r²SCAN gives Sc8C3Se2 in C2/m a Sc 3d PDOS at EF (states/eV/Sc atom) of 0.88, a C 2p PDOS at EF (states/eV/C atom) of 0.076 and a Se 4p PDOS at EF (states/eV/Se atom) of 0.045.
r²SCAN gives ordered In0.875Ga0.125 in #225 an In 5s PDOS at EF (states/eV/In atom) of 0.15, an In 5p PDOS at EF (states/eV/In atom) of 0.31, a Ga 4s PDOS at EF (states/eV/Ga atom) of 0.13 and a Ga 4p PDOS at EF (states/eV/Ga atom) of 0.42.
r²SCAN gives AlLa2Pt4Zn3 in #115 a La 5d PDOS at EF (states/eV/La atom) of 0.81, a La 4f PDOS at EF (states/eV/La atom) of 0.10, a Pt 5d PDOS at EF (states/eV/Pt atom) of 0.18, a Zn 3d PDOS at EF (states/eV/Zn atom) of 0.011 and an Al 3p PDOS at EF (states/eV/Al atom) of 0.65.
r²SCAN gives FeRu4V5 in #123 a V 3d PDOS at EF (states/eV/V atom) of 1.45, a Fe 3d PDOS at EF (states/eV/Fe atom) of 0.72 and a Ru 4d PDOS at EF (states/eV/Ru atom) of 0.55.
r²SCAN gives CuGaLaY in #216 a La 5d PDOS at EF (states/eV/La atom) of 1.03, a La 4f PDOS at EF (states/eV/La atom) of 0.073, an Y 4d PDOS at EF (states/eV/Y atom) of 1.03, a Cu 3d PDOS at EF (states/eV/Cu atom) of 0.17, a Ga 4s PDOS at EF (states/eV/Ga atom) of 0.022 and a Ga 4p PDOS at EF (states/eV/Ga atom) of 0.19.
r²SCAN gives BaCaCoLa2 in #123 a Ba 5d PDOS at EF (states/eV/Ba atom) of 1.04, a Ca 3d PDOS at EF (states/eV/Ca atom) of 0.45, a La 5d PDOS at EF (states/eV/La atom) of 0.79, a La 4f PDOS at EF (states/eV/La atom) of 0.089 and a Co 3d PDOS at EF (states/eV/Co atom) of 0.46.
r²SCAN gives CaMg6Zr in #187 a Ca 3d PDOS at EF (states/eV/Ca atom) of 1.00 and a Zr 4d PDOS at EF (states/eV/Zr atom) of 2.45.
r²SCAN gives As3GeS2Sc6 in #12 a Sc 3d PDOS at EF (states/eV/Sc atom) of 0.32, a Ge 4s PDOS at EF (states/eV/Ge atom) of 0.001, a Ge 4p PDOS at EF (states/eV/Ge atom) of 0.17, an As 4s PDOS at EF (states/eV/As atom) of 0.001, an As 4p PDOS at EF (states/eV/As atom) of 0.064 and a S 3p PDOS at EF (states/eV/S atom) of 0.036.
r²SCAN gives LaMgPd2 in #59 a La 5d PDOS at EF (states/eV/La atom) of 0.77, a La 4f PDOS at EF (states/eV/La atom) of 0.064 and a Pd 4d PDOS at EF (states/eV/Pd atom) of 0.11.
r²SCAN predicts that Pr2Ni12As7 in P-6 has a Pr 5d PDOS at EF (states/eV/Pr atom) of 0.45, a Ni 3d PDOS at EF (states/eV/Ni atom) of 0.53, an As 4s PDOS at EF (states/eV/As atom) of 0.022 and an As 4p PDOS at EF (states/eV/As atom) of 0.26.
r²SCAN gives LaNiCuGaSn in P4/nmm a Sn 5s PDOS at EF (states/eV/Sn atom) of 0.041 and a Sn 5p PDOS at EF (states/eV/Sn atom) of 0.30.
r2SCAN+rVV10 gives As3PdSr2 in #69 a Sr 4d PDOS at EF (states/eV/Sr atom) of 0.26, a Pd 4d PDOS at EF (states/eV/Pd atom) of 0.29, an As 4s PDOS at EF (states/eV/As atom) of 0.025 and an As 4p PDOS at EF (states/eV/As atom) of 0.48.
r²SCAN predicts that Pd9Ga2Sn in P4/mmm has a Pd 4d PDOS at EF (states/eV/Pd atom) of 0.79, a Ga 4s PDOS at EF (states/eV/Ga atom) of 0.22, a Ga 4p PDOS at EF (states/eV/Ga atom) of 0.17, a Sn 5s PDOS at EF (states/eV/Sn atom) of 0.17 and a Sn 5p PDOS at EF (states/eV/Sn atom) of 0.22.
r²SCAN gives Cr3Ni12Zn in #123 a Cr 3d PDOS at EF (states/eV/Cr atom) of 1.08, a Ni 3d PDOS at EF (states/eV/Ni atom) of 0.92 and a Zn 3d PDOS at EF (states/eV/Zn atom) of 0.011.
r²SCAN predicts that HfTi2 in P6/mmm has a Hf 5d PDOS at EF (states/eV/Hf atom) of 0.34 and a Ti 3d PDOS at EF (states/eV/Ti atom) of 0.56.
r²SCAN gives Ga2MnTi in #123 a Ti 3d PDOS at EF (states/eV/Ti atom) of 0.88, a Mn 3d PDOS at EF (states/eV/Mn atom) of 0.69, a Ga 4s PDOS at EF (states/eV/Ga atom) of 0.022 and a Ga 4p PDOS at EF (states/eV/Ga atom) of 0.18.
r²SCAN predicts that AuPd2Rh in #166 has a Rh 4d PDOS at EF (states/eV/Rh atom) of 1.53, a Pd 4d PDOS at EF (states/eV/Pd atom) of 0.84 and an Au 5d PDOS at EF (states/eV/Au atom) of 0.15.
r²SCAN gives Ag4AsSe5 in #79 an Ag 4d PDOS at EF (states/eV/Ag atom) of 0.25, an As 4s PDOS at EF (states/eV/As atom) of 0.13, an As 4p PDOS at EF (states/eV/As atom) of 0.12 and a Se 4p PDOS at EF (states/eV/Se atom) of 0.77.
r²SCAN predicts that In3MnPd12 in #123 has a Mn 3d PDOS at EF (states/eV/Mn atom) of 0.21, a Pd 4d PDOS at EF (states/eV/Pd atom) of 0.70, an In 5s PDOS at EF (states/eV/In atom) of 0.16 and an In 5p PDOS at EF (states/eV/In atom) of 0.14.
r²SCAN gives Fe10Mo2Y in #71 an Y 4d PDOS at EF (states/eV/Y atom) of 0.36, a Mo 4d PDOS at EF (states/eV/Mo atom) of 0.64 and a Fe 3d PDOS at EF (states/eV/Fe atom) of 0.47.
r²SCAN predicts that InPt6Rh5 in #65 has a Rh 4d PDOS at EF (states/eV/Rh atom) of 1.64, a Pt 5d PDOS at EF (states/eV/Pt atom) of 0.93, an In 5s PDOS at EF (states/eV/In atom) of 0.043 and an In 5p PDOS at EF (states/eV/In atom) of 0.13.
r²SCAN gives PdRhSnZr in #216 a Zr 4d PDOS at EF (states/eV/Zr atom) of 0.84, a Rh 4d PDOS at EF (states/eV/Rh atom) of 0.60, a Pd 4d PDOS at EF (states/eV/Pd atom) of 0.44, a Sn 5s PDOS at EF (states/eV/Sn atom) of 0.035 and a Sn 5p PDOS at EF (states/eV/Sn atom) of 0.45.
r²SCAN gives Au2Ca3Ge4Pd2 in #71 a Ca 3d PDOS at EF (states/eV/Ca atom) of 0.41, a Pd 4d PDOS at EF (states/eV/Pd atom) of 0.39, an Au 5d PDOS at EF (states/eV/Au atom) of 0.087, a Ge 4s PDOS at EF (states/eV/Ge atom) of 0.044 and a Ge 4p PDOS at EF (states/eV/Ge atom) of 0.55.
r²SCAN gives BaPd2Zn in #59 a Ba 5d PDOS at EF (states/eV/Ba atom) of 0.48, a Pd 4d PDOS at EF (states/eV/Pd atom) of 0.14 and a Zn 3d PDOS at EF (states/eV/Zn atom) of 0.011.
r²SCAN predicts that CHfTeZr in #164 has a Hf 5d PDOS at EF (states/eV/Hf atom) of 0.29, a Zr 4d PDOS at EF (states/eV/Zr atom) of 0.37, a C 2p PDOS at EF (states/eV/C atom) of 0.039, a Te 5s PDOS at EF (states/eV/Te atom) of 0.006 and a Te 5p PDOS at EF (states/eV/Te atom) of 0.045.
r²SCAN predicts that IrRh5 in #38 has a Rh 4d PDOS at EF (states/eV/Rh atom) of 1.47 and an Ir 5d PDOS at EF (states/eV/Ir atom) of 1.30.
r²SCAN gives As2Ca2Cu in #12 a Ca 3d PDOS at EF (states/eV/Ca atom) of 0.080, a Cu 3d PDOS at EF (states/eV/Cu atom) of 0.012, an As 4s PDOS at EF (states/eV/As atom) of 0.002 and an As 4p PDOS at EF (states/eV/As atom) of 0.042.
r²SCAN gives Au2Bi2Pd3 in #12 a Pd 4d PDOS at EF (states/eV/Pd atom) of 0.21, an Au 5d PDOS at EF (states/eV/Au atom) of 0.075, a Bi 6s PDOS at EF (states/eV/Bi atom) of 0.042 and a Bi 6p PDOS at EF (states/eV/Bi atom) of 0.39.
r²SCAN predicts that GaLa6Ru2 in #12 has a La 5d PDOS at EF (states/eV/La atom) of 0.85, a La 4f PDOS at EF (states/eV/La atom) of 0.11, a Ru 4d PDOS at EF (states/eV/Ru atom) of 0.50, a Ga 4s PDOS at EF (states/eV/Ga atom) of 0.037 and a Ga 4p PDOS at EF (states/eV/Ga atom) of 0.58.
r²SCAN gives Fe3Co3Ge2 in Pmmm a Fe 3d PDOS at EF (states/eV/Fe atom) of 0.28, a Co 3d PDOS at EF (states/eV/Co atom) of 0.28, a Ge 4s PDOS at EF (states/eV/Ge atom) of 0.022 and a Ge 4p PDOS at EF (states/eV/Ge atom) of 0.20.
r²SCAN gives HfFe2P2 in P-3m1 a Hf 5d PDOS at EF (states/eV/Hf atom) of 0.38, a Fe 3d PDOS at EF (states/eV/Fe atom) of 0.97 and a P 3p PDOS at EF (states/eV/P atom) of 0.12.
r²SCAN predicts that SrAu8Bi3 in R3m has a Sr 4d PDOS at EF (states/eV/Sr atom) of 0.25, an Au 5d PDOS at EF (states/eV/Au atom) of 0.053, a Bi 6s PDOS at EF (states/eV/Bi atom) of 0.030 and a Bi 6p PDOS at EF (states/eV/Bi atom) of 0.41.